Compound & System & Functional & Remark & Result \\
\hline
amino-functionalized (001) facet of monoclinic-phase HfO$_{2}$, carrying 3.8 NH$_{2}$ bridges and 3.8 OH bridges per nm² & C atom (in C4F5; bonded to 2 F and C; C-F 1.32 Å, C-C 1.33 Å) of reacted hexafluorobutadiene (split into C4F5 (on O) and F (on Hf)), adsorbed at a surface density of 0.95 × 10¹⁴ per cm² & PBEsol ΔSCF on r²SCAN+rVV10 geometries & its lab check passed, but had no case like this; the surface is metastable, as it has a lower form; other products may be lower; less sure, as electrons probably drifted into a level that the hole pulls down & C 1s BE (vs. E$_{vac}$ of the adsorbate-free surface, one-point calibration to experiment) 293.84 eV \\
adsorbate-free Ru(0001) & C atom (bonded to 3 H and Al) of intact adsorbed AlMeCl2, adsorbed at a surface density of 0.99 × 10¹⁴ per cm² & RPBE ΔSCF on r²SCAN+rVV10 geometries & its lab check passed, but had no case like this; at best metastable, as a reacted form is lower & C 1s core-level binding energy (CLBE, Fermi-level reference, aligned to one measured peak) 282.97 eV \\
silanol-terminated SiO$_{2}$ (α-cristobalite, (101) face) with 4.9 single ≡Si–OH sites per nm² & C atom (in C6H17N3Zr; bonded to 2 H and N) of the adsorbed product of the step O-Zr(NMe2)3* + H → O-Zr(NMe2)2(NMeCH2)* + H2 (earlier: Zr(NMe2)4 binds at O-H and loses NMe2 as HNMe2), adsorbed at a surface density of 0.61 × 10¹⁴ per cm² & HSE06 ΔSCF on r²SCAN+rVV10 geometries & its lab check passed, but had no case like this; the product may have lower forms; about the mean of a spin-split line & C 1s BE (vs. E$_{vac}$ of the adsorbate-free surface, one-point calibration to experiment) 289.55 eV \\
pristine β-Ga$_{2}$O$_{3}$(010) & C atom (bonded to O and Mo, and to O of the surface) of intact adsorbed Mo(CO)6, adsorbed at a surface density of 0.73 × 10¹⁴ per cm² & PBEsol ΔSCF on r²SCAN+rVV10 geometries & its lab check passed, but had no case like this; the surface is metastable, as it has a lower form; less sure, as electrons probably drifted into a level that the hole pulls down & C 1s BE (vs. E$_{vac}$ of the adsorbate-free surface, one-point calibration to experiment) 293.78 eV \\
adsorbate-free Cu(111) & C atom (bonded to 3 H and S; one of 2 alike) of intact adsorbed Me2S2, adsorbed at a surface density of 1.14 × 10¹⁴ per cm² & RPBE ΔSCF on r²SCAN+rVV10 geometries & its lab check passed, but had no case like this; at best metastable, as a reacted form is lower & C 1s core-level binding energy (CLBE, Fermi-level reference, aligned to one measured peak) 285.46 eV \\
hydroxylated α-Al$_{2}$O$_{3}$(0001) surface with 15.3 bridging OH groups per nm² & C atom (in a molecule with no bond to the surface; bonded to 3 H and C; one of 6 alike) of intact adsorbed 2,2,6,6-tetramethyl-3,5-heptanedione (enol), adsorbed at a surface density of 0.73 × 10¹⁴ per cm² & PBEsol ΔSCF on r²SCAN+rVV10 geometries & its lab check passed, but had no case like this & C 1s BE (vs. E$_{vac}$ of the adsorbate-free surface, one-point calibration to experiment) 289.68 eV \\
Si(100)-(2×1), with one OH and one H on each dimer, and every OH on the same side of the row & C atom (in CH2O; bonded to 2 H and O, and to Si of the surface) of reacted HCHO (inserted into a surface Si-Si bond), coverage 0.85 per nm² & r²SCAN ΔSCF on r²SCAN+rVV10 geometries & the surface is metastable, as it has a lower form; other products may be lower & C 1s BE (vs. E$_{vac}$ of the adsorbate-free surface, one-point calibration to experiment) 290.18 eV \\
hydroxylated ($\bar{1}$11) surface of monoclinic ZrO$_{2}$ with 4.5 bridging OH groups per nm² & C atom (in CH3AlCl; bonded to 3 H and Al) of the adsorbed product of the step O-H* + AlMe2Cl → O-AlMeCl* + CH4, adsorbed at a surface density of 0.75 × 10¹⁴ per cm² & PBEsol ΔSCF on r²SCAN+rVV10 geometries & its lab check passed, but had no case like this; the product may have lower forms & C 1s BE (vs. E$_{vac}$ of the adsorbate-free surface, one-point calibration to experiment) 288.28 eV \\
adsorbate-free W(110) & C atom (bonded to 3 H and N; one of 6 alike) of intact adsorbed SiH(NMe2)3, adsorbed at a surface density of 0.88 × 10¹⁴ per cm² & PBEsol ΔSCF on r²SCAN+rVV10 geometries & its lab check passed, but had no case like this; at best metastable, as a reacted form is lower & C 1s core-level binding energy (CLBE, Fermi-level reference, aligned to one measured peak) 285.57 eV \\
(001)-oriented anatase TiO$_{2}$ after surface hydroxylation (4.7 × 10¹⁴ terminal OH groups/cm²) & C atom (in C3H8O2Ti; bonded to H, O and 2 C) of the adsorbed product of the step (O)2Ti(OiPr)2* + H2O → (O)2Ti(OH)(OiPr)* + iPrOH (earlier: Ti(OiPr)4 binds at O-H and loses OiPr as iPrOH, then the grafted group loses OiPr as iPrOH to another O-H), adsorbed at a surface density of 0.78 × 10¹⁴ per cm² & HSE06 ΔSCF on r²SCAN+rVV10 geometries & its lab check passed, but had no case like this; the real surface's full reconstruction is left out; the product may have lower forms & C 1s BE (vs. E$_{vac}$ of the adsorbate-free surface, one-point calibration to experiment) 291.68 eV \\
clean (100) facet of the cubic polymorph of TaN (distorted structure) & C atom (bonded to H and 3 F) of intact adsorbed CHF3, adsorbed at a surface density of 0.65 × 10¹⁴ per cm² & PBEsol ΔSCF on r²SCAN+rVV10 geometries & its lab check passed, but had no case like this; the thin slab distorts; the surface is metastable, as it has a lower form; the slab is probably too thin, so it may be 0.4 eV off & C 1s core-level binding energy (CLBE, Fermi-level reference, aligned to one measured peak) 292.59 eV \\
NiSi(010) (clean surface, Pnma indexing, b = shortest axis) & C atom (in C6H7; bonded to H and 2 C, and to Si of the surface) of reacted Pt(MeCp)Me3 (split into C2H6Pt (on Ni and Si), C6H7 (on Ni and Si) and CH3 (on Si)), adsorbed at a surface density of 0.89 × 10¹⁴ per cm² & r²SCAN ΔSCF on r²SCAN+rVV10 geometries & its lab check passed, but had no case like this; the thin slab distorts; the surface is metastable, as it has a lower form; other products may be lower & C 1s core-level binding energy (CLBE, Fermi-level reference, aligned to one measured peak) 284.24 eV \\
(100)-oriented Si$_{0.5}$Ge$_{0.5}$ with a bare surface (tilted dimers, p(2×2) superstructure) & C atom (in CH3; bonded to 3 H, and to Si of the surface) of reacted GaMe3 (split into C2H6Ga (on Ge) and CH3 (on Si)), adsorbed at a surface density of 0.82 × 10¹⁴ per cm² & HSE06 ΔSCF on r²SCAN+rVV10 geometries & its lab check passed, but had no case like this; one random arrangement of the alloy; other products may be lower & C 1s BE (vs. E$_{vac}$ of the adsorbate-free surface, one-point calibration to experiment) 288.78 eV \\
hydroxylated (111)-oriented slab of bixbyite In$_{2}$O$_{3}$ with 3.4 bridged OH groups per nm² & C atom (in C5H7O2; bonded to H and 2 C) of reacted acetylacetone (enol) (split into C5H7O2 (on In) and H (on O)), adsorbed at a surface density of 0.56 × 10¹⁴ per cm² & r²SCAN ΔSCF on r²SCAN+rVV10 geometries & other products may be lower & C 1s BE (vs. E$_{vac}$ of the adsorbate-free surface, one-point calibration to experiment) 288.67 eV \\
adsorbate-free Co(0001) & C atom (in CH3Al; bonded to 3 H and Al) of reacted AlHMe2 (split into CH3Al (on Co), H (on Co) and CH3 (on Co)), adsorbed at a surface density of 1.19 × 10¹⁴ per cm² & PBEsol ΔSCF on r²SCAN+rVV10 geometries & its lab check passed, but had no case like this; other products may be lower; the hole is probably overscreened in this small cell & C 1s core-level binding energy (CLBE, Fermi-level reference, aligned to one measured peak) 283.73 eV \\
bare (10$\bar{1}$0) face of AlN & C atom (in C5H2F5O2; bonded to H and 2 C, and to N of the surface) of reacted hexafluoroacetylacetone (enol) (split into C5H2F5O2 (on Al and N) and F (on Al)), adsorbed at a surface density of 1.08 × 10¹⁴ per cm² & r²SCAN ΔSCF on r²SCAN+rVV10 geometries & its lab check passed, but had no case like this; other products may be lower & C 1s BE (vs. E$_{vac}$ of the adsorbate-free surface, one-point calibration to experiment) 291.62 eV \\
bare Ge(100), with buckled dimers (p(2×2)) & C atom (in CH3; bonded to 3 H, and to Ge of the surface) of the adsorbed product of the step AlMe2(OiPr) → AlMe(OiPr)* + Me*, coverage 0.78 per nm² & PBEsol ΔSCF on r²SCAN+rVV10 geometries & its lab check passed, but had no case like this; the product may have lower forms & C 1s BE (vs. E$_{vac}$ of the adsorbate-free surface, one-point calibration to experiment) 288.63 eV \\
adsorbate-free Rh(111) & C atom (in C8H13Pt; bonded to H, 2 C and Pt; one of 4 alike) of the adsorbed product of the step Pt(MeCp)Me3 → Pt(MeCp)Me2* + Me*, adsorbed at a surface density of 1.01 × 10¹⁴ per cm² & PBEsol ΔSCF on r²SCAN+rVV10 geometries & its lab check passed, but had no case like this; the product may have lower forms; a charge-transfer final state, so the main line may lie higher & C 1s core-level binding energy (CLBE, Fermi-level reference, aligned to one measured peak) 284.23 eV \\
bare (110) face of InP & C atom (bonded to H and 2 C) of intact adsorbed hexafluoroacetylacetone (enol), adsorbed at a surface density of 0.68 × 10¹⁴ per cm² & PBEsol ΔSCF on r²SCAN+rVV10 geometries & its lab check passed, but had no case like this & C 1s BE (vs. E$_{vac}$ of the adsorbate-free surface, one-point calibration to experiment) 289.10 eV \\
bare (100) face of TiN & C atom (bonded to 2 H, N and C; C-N 1.48 Å, C-C 1.52 Å; one of 3 alike) of intact adsorbed Hf(NEtMe)4, adsorbed at a surface density of 0.56 × 10¹⁴ per cm² & r²SCAN ΔSCF on r²SCAN+rVV10 geometries & its lab check passed, but had no case like this; the hole is probably overscreened in this small cell & C 1s core-level binding energy (CLBE, Fermi-level reference, aligned to one measured peak) 286.75 eV \\
hydroxylated w-ZnO(0001) with a bridging OH coverage of 5.6 nm⁻² & C atom (in C4H10AlO; bonded to H, O and 2 C) of the adsorbed product of the step O-H* + AlMe2(OiPr) → O-AlMe(OiPr)* + CH4, adsorbed at a surface density of 0.92 × 10¹⁴ per cm² & r²SCAN ΔSCF on r²SCAN+rVV10 geometries & its lab check passed, but had no case like this; the slab has an unscreened polarization field; the slab's own field lowers the top's lines by roughly 0.2 eV against the substrate's; the product may have lower forms & C 1s BE (vs. E$_{vac}$ of the adsorbate-free surface, one-point calibration to experiment) 289.83 eV \\
pristine β-Si$_{3}$N$_{4}$(0001) & C atom (bonded to 2 H, N and C; C-N 1.46 Å, C-C 1.53 Å; one of 3 alike) of intact adsorbed Hf(NEtMe)4, adsorbed at a surface density of 0.67 × 10¹⁴ per cm² & PBEsol ΔSCF on r²SCAN+rVV10 geometries & its lab check passed, but had no case like this; the surface is metastable, as it has a lower form; partly dissociated, with a bond stretched by over 18% & C 1s BE (vs. E$_{vac}$ of the adsorbate-free surface, one-point calibration to experiment) 291.29 eV \\
bare diamond(100), with symmetric dimers (2×1) & C atom (in C5H7O2; bonded to O and 2 C, and to C of the surface) of reacted acetylacetone (enol) (split into C5H7O2 (on C) and H (on C)), coverage 0.99 per nm² & PBEsol ΔSCF on r²SCAN+rVV10 geometries & other products may be lower & C 1s BE (vs. E$_{vac}$ of the adsorbate-free surface, one-point calibration to experiment) 291.98 eV; C 1s chemical shift referenced to the substrate's own C 1s line 0.92 eV \\
clean C54 TiSi$_{2}$(001) surface & C atom (in CH3AlCl2; bonded to 3 H and Al, and to Ti of the surface) of reacted AlMeCl2 (inserted into a surface bond), adsorbed at a surface density of 0.64 × 10¹⁴ per cm² & RPBE ΔSCF on r²SCAN+rVV10 geometries & its lab check passed, but had no case like this; the thin slab distorts; the surface is metastable, as it has a lower form; other products may be lower & C 1s core-level binding energy (CLBE, Fermi-level reference, aligned to one measured peak) 284.04 eV \\
hydroxylated hexagonal La$_{2}$O$_{3}$(0001) (10.0 OH/nm²) & C atom (in CH3AlCl; bonded to 3 H and Al) of the adsorbed product of the step O-H* + AlMe2Cl → O-AlMeCl* + CH4, adsorbed at a surface density of 0.83 × 10¹⁴ per cm² & HSE06 ΔSCF on r²SCAN+rVV10 geometries & its lab check passed, but had no case like this; one of several forms of this termination; the surface is metastable, as it has a lower form; the product may have lower forms; a little less sure, as it converged slowly & C 1s BE (vs. E$_{vac}$ of the adsorbate-free surface, one-point calibration to experiment) 287.59 eV \\
bare (111) face of Cu$_{2}$O & C atom (bonded to 2 H and 2 C; one of 2 alike) of intact adsorbed Ru(EtCp)2, adsorbed at a surface density of 0.81 × 10¹⁴ per cm² & HSE06 ΔSCF on r²SCAN+rVV10 geometries & its lab check passed, but had no case like this; another termination may be more stable; the surface is metastable, as it has a lower form & C 1s BE (vs. E$_{vac}$ of the adsorbate-free surface, one-point calibration to experiment) 290.38 eV \\
hydrogen-terminated 4H-SiC(000$\bar{1}$) with a single C–H bond on every outermost C atom & surface C atom (bonded to H and 2 Si, and to O of the adsorbate; 0.3 Å above the adsorbate-free surface's top heavy atom) beside adsorbed atomic O, adsorbed at a surface density of 1.02 × 10¹⁴ per cm² & HSE06 ΔSCF on r²SCAN+rVV10 geometries & at best metastable, as a reacted form is lower; a bond of the surface opens & C 1s BE (vs. E$_{vac}$ of the adsorbate-free surface, one-point calibration to experiment) 287.93 eV; C 1s chemical shift referenced to the substrate's own C 1s line 1.97 eV \\